InF<sub>3</sub> surface with (01-12) orientation, ligand transfer F* + Al(C2H5)3 → C2H5* + AlF(C2H5)2, which hands C2H5 to a top In atom (originally bonded to 6 F), cell area 1.17 nm² by RPBE//r2SCAN+rVV10 (remark: r2SCAN+rVV10 missed its lab check on barriers; a lower path may exist; the saddle may be that of another motion) => E(TS) − E(adsorbed state) 0.40 eV, apparent activation barrier relative to the separated reactants -0.55 eV, reverse barrier from the adsorbed products 0.40 eV
amorphous SiO<sub>2</sub> bearing 2.1 trimethylsiloxy groups and 2.1 OH groups per nm², etch step (*O)3Si(OH) + HF(g) + NH3(g) → (*O)3SiF + H2O(g) + NH3(g) (HF replacing OH, with NH3 as the proton's relay), initial coordination shell of the reacting Si: 4 O at 1.60, 1.61, 1.62 and 1.65 Å, scissile bond 1.62 Å, supercell area 1.45 nm² by HSE06-D3(BJ)//r2SCAN+rVV10 with a ωB97M-V cluster correction (remark: r2SCAN+rVV10 missed its lab check on barriers; a proton is already shared or passed in the adsorbed state; one patch of a glass that a learned potential made; one site of one small amorphous model) => E<sub>act</sub> (adsorbed reactants → TS) 0.93 eV, overall energy barrier (largest increase from any state to a subsequent one, including desorption) 1.22 eV
glassy Si<sub>2</sub>N<sub>2</sub>O, reaction Si-N + CH3OH → Si-OCH3 + H-N of one molecule with one Si-N bond, at the bond with the most stable TS found by PBE0-D3(BJ) on r2SCAN+rVV10 geometries (remark: barely checked against measurements; a learned potential made the glass; probably about 0.2 eV too low, to judge by coupled cluster on molecules; the attacked bond doesn't fully break; includes the molecule's move from another atom, where it may react more easily) => activation barrier ΔE‡ referenced to the molecule's most stable precursor state at the bond 1.07 eV
α-AlF<sub>3</sub>(11-20) slab, ligand transfer F* + AlCl(CH3)2 → CH3* + AlFCl(CH3), which hands CH3 to a top Al atom (originally bonded to 5 F), cell area 1.39 nm² by HSE06-D3(BJ)//r2SCAN+rVV10 (remark: r2SCAN+rVV10 missed its lab check on barriers; a higher saddle may lie on the way; a lower path may exist) => E(TS) − E(adsorbed state) 0.48 eV, apparent activation barrier relative to the separated reactants -1.77 eV, reverse barrier from the adsorbed products 0.61 eV
H-covered Si(111), reaction GeCl2(g) + H* → GeHCl2* (insertion in a surface bond) at a surface Si atom, 1.15 nm² cell by RPBE//r2SCAN+rVV10 (remark: not checked against measurements) => barrier height referenced to the adsorbed state 1.29 eV, relative energy of the transition state (zero = separated reactants) 1.38 eV, reverse activation barrier E<sub>a</sub>(rev) 1.42 eV, energetic span δE, max(E<sub>j</sub> − E<sub>i</sub>) with state j after state i 1.38 eV
otherwise H-passivated Ge(001)-2×1 surface, reaction SiH2CH3* + H* → SiH2* + CH4(g) (elimination from an adsorbed fragment; the group's CH3 leaves with the other site's H) at the two atoms of one dimer (Ge-SiH2CH3 and Ge-H), surface supercell of 2.56 nm² by RPBE//r2SCAN+rVV10 (remark: not checked against measurements) => activation energy (largest minimum-to-saddle rise) 2.41 eV
hydroxylated (110) face of rutile SnO<sub>2</sub> with 4.7 terminal OH and 4.7 bridging OH per nm², reaction OH* + phenol → OPh* + H2O (surface group's replacement), surface supercell of 1.29 nm² by rev-vdW-DF2//r2SCAN+rVV10 (remark: not checked against measurements; sensitive to the slab's thickness) => barrier height referenced to the adsorbed state 1.14 eV, relative energy of the transition state (zero = separated reactants) 0.37 eV, reverse barrier from the adsorbed products 0.92 eV, overall energy barrier including desorption (largest rise from any state to a later one) 1.14 eV
glassy SrTiO<sub>3</sub>, reaction Ti-O + H2 → Ti-H + H-O of one molecule with one Ti-O bond, one scissile bond (1.98 Å, chosen for a low TS), attacked Ti center bound to 5 O, leaving-group O to 3 Ti and 1 Sr at 96°, 107° and 156° to the scissile bond by PBE0-D3(BJ) on r2SCAN+rVV10 geometries (remark: barely checked against measurements; a learned potential made the glass; other bonds change too; probably about 0.2 eV too low, to judge by coupled cluster on molecules; the search is unsure in glasses with a metal; reducing the cations instead may be far more favourable; includes the molecule's move from another atom, where it may react more easily; the attacked bond doesn't fully break) => activation barrier ΔE‡ referenced to the molecule's most stable precursor state at the bond 0.43 eV
ScF3(100) at its fivefold site, ligand transfer F* + SiCl(CH3)3 → Cl* + SiF(CH3)3, which hands Cl to a top Sc atom (originally bonded to 5 F), 1.62 nm² cell by HSE06-D3(BJ)//r2SCAN+rVV10 (remark: r2SCAN+rVV10 missed its lab check on barriers) => E(TS) − E(adsorbed state) 0.81 eV, apparent activation barrier relative to the separated reactants -0.27 eV, reverse barrier from the adsorbed products 0.92 eV
hydroxylated ZnO (wurtzite) (0001), 5.6 bridging OH/nm^2, reaction OH* + EtOH → OEt* + H2O (surface group's replacement), surface supercell of 1.08 nm² by ωB97M-V//r2SCAN+rVV10 (remark: not checked against measurements; a barrierless path may exist; a higher saddle may lie on the way; a lower path may exist; the polar slab has an unscreened field; the product isn't quite the equation's; the saddle covers only a later part of the step) => forward barrier from the beginning of the reaction path 0.10 eV, relative energy of the transition state (zero = separated reactants) -1.10 eV, overall energy barrier including desorption (largest rise from any state to a later one) 1.08 eV
diamond(111) with a full monolayer of H on the top C atoms, one each, etch step (*C)3CH + Cl(g) → (*C)3C• + HCl(g) (Cl• taking H), cell area 0.88 nm² by RPBE//r2SCAN+rVV10 (remark: r2SCAN+rVV10 missed its lab check on barriers; no saddle was found; semilocal DFT tends to lower or remove radicals' barriers; the gas has taken charge in one state, which semilocal DFT tends to put too low) => E(TS) − E(adsorbed state) 0.80 eV
LiF surface with (100) orientation, ligand transfer F* + HCOOH → HCOO* + HF, which hands HCOO to a top Li atom (originally bonded to 5 F), cell area 1.18 nm² by r2SCAN+rVV10 (remark: this method missed its lab check on barriers; a lower path may exist; no saddle was found; the ligand ends on another atom) => E(TS) − E(adsorbed state) 1.25 eV
Si<sub>40</sub>C<sub>44</sub>H<sub>60</sub> model of a-SiC:H at 42 at% H, reaction Si-CH3 + CH3OH → Si-OCH3 + CH4 of one molecule with one Si-CH3 bond, at the bond with the most stable TS found by r2SCAN+rVV10 (remark: barely checked against measurements; the glass is a bond-switching model; probably about 0.2 eV too low, to judge by coupled cluster on molecules) => activation barrier ΔE‡ referenced to the molecule's most stable precursor state at the bond 1.50 eV
hydroxylated β-Ga<sub>2</sub>O<sub>3</sub>(010) with a terminal-OH coverage of 5.8 per nm² and a bridging-OH coverage of 5.8 per nm², reaction O-H* + Ga(NEt2)3 → O-Ga(NEt2)2* + HNEt2 (first ligand exchange), surface supercell of 1.37 nm² by RPBE//r2SCAN+rVV10 (remark: r2SCAN+rVV10 missed its lab check on barriers) => barrier height referenced to the adsorbed state 0.24 eV, relative energy of the transition state (zero = separated reactants) 0.84 eV, reverse barrier from the adsorbed products 0.04 eV
otherwise H-terminated Si(110), reaction F* + H* → HF(g) (recombinative desorption) at two top atoms that face each other across a trough (Ge-F and Ge-H), surface supercell of 1.25 nm² by r2SCAN+rVV10 (remark: this method missed its lab check on barriers) => ΔE‡ 1.91 eV, reverse barrier from the adsorbed products 0.02 eV, overall energy barrier including desorption (largest rise from any state to a later one) 2.11 eV
bare InP(110), etch step (*Br)(*P)InBr2 → the surface without it + InBr3(g) (InBr3 leaving; once the site has reacted with 3 Br2), 1.47 nm² cell by r2SCAN+rVV10 (remark: not checked against measurements; it's only for a move to another site; the saddle may be that of another motion) => kinetic barrier 0.61 eV, activation energy of the reverse reaction, measured from an intermediate 1.34 eV, overall barrier including desorption (largest rise from any state to a later one) 2.27 eV